DFT results

* monoclinic HfO₂, Lu-for-Hf substitution complexed with an Y-for-Hf substitution (LuHf–YHf): PBE0 (remark: the host may rearrange around Lu_Hf–Y_Hf(+1)) (+1/0) CTL above the VBM 0.68 eV